Computed values

DFT-r2SCAN gives a neutral Al vacancy in Ti4AlC3 [P63/mmc] (Al-rich) a defect formation energy of 2.99 eV. DFT-r2SCAN predicts that CuIn2Ga2O7 [P63/mmc, no. 194] (remark: the magnetic order is undecided) has a largest atomic magnetic moment of 0.78 μB, a saturation magnetization of 0.00 T, an abs((N_↑ − N_↓)/(N_↑ + N_↓)) at EF of 0.00 % and a min(E_non-FM) − EFM of 0.0 meV per magnetic atom. Experiment gives MgF2 (P42/mnm) a band gap of 12.0 eV. DFT-PBEsol predicts that MgF2 [P2/m, no. 10] has a calculated Eg (direct) of 6.78 eV. r²SCAN+rVV10 predicts that the (0001) surface plane of Pd2Te3S [P-3m1, no. 164] has a surface energy σ of 0.35 J m⁻². DFT-r2SCAN gives Pt6TlGa5 [P-62m] a mean atomic volume of 17.6 Å3/atom. r²SCAN+rVV10 gives AlTeF7 [C2/m, no. 12] a mean atomic volume of 15.5 Å3/atom. r²SCAN+U gives a neutral O vacancy defect (v_O) in LiCrSiO4 [Imma, no. 74] (oxygen-rich environment) a defect formation energy of 6.01 eV. Experiment gives SiO2 (phase not stated) a density of 2.65 g/cm³ (crystalline) and a cohesive energy of 1864.9 kJ/mol (enthalpy of atomisation at 298 K). r²SCAN+rVV10 predicts that SiO2 [C2/m, no. 12] has a D_calc of 1.98 g cm⁻³, a formation energy ΔEcp relative to the most competing phases of 47 meV atom⁻¹ and an E_coh of 6.51 eV per atom. DFT-r2SCAN predicts that CuPt-ordered In2AsP [R3m] has a mean atomic volume of 27.1 Å3/atom. DFT-r2SCAN predicts that Ba4Cu5Ag [R3m, no. 160] has a D_calc of 5.39 g cm⁻³, a formation energy ΔEcp relative to the most competing phases of 35 meV atom⁻¹, an E_coh of 3.09 eV per atom and a DOS at EF of 0.54 per eV per atom. r²SCAN+D4 predicts that Hf3MoTe3O2F16 [C2] has a mean atomic volume of 16.6 Å3/atom. DFT-r2SCAN gives Tl2CuAsO4 [P21, no. 4] a formation energy of -1.07 eV per atom. DFT-r2SCAN predicts that Cu15Sb4BS20 [I-4, no. 82] has a mean atomic volume of 18.5 Å3/atom. DFT-r2SCAN gives the (110) surface of TiO2 [I4/mmm] (on: cation) an E_ads(H2O) on a metal or metalloid ion of -0.59 eV, an E_ads(NH3) on a metal or metalloid ion of -0.74 eV and a cation-site adsorption energy of H2O relative to that of NH3 of 0.16 eV. DFT-r2SCAN gives Tm3Rh2Ge2 [Pbcm] a D_calc of 10.38 g cm⁻³, a formation energy ΔEcp relative to the most competing phases of 19 meV atom⁻¹ and a DOS at EF of 0.55 per eV per atom. DFT-r2SCAN predicts that the (110) surface plane of Zr2Ir6B [Fm-3m, no. 225] has a surface energy σ of 2.89 J m⁻².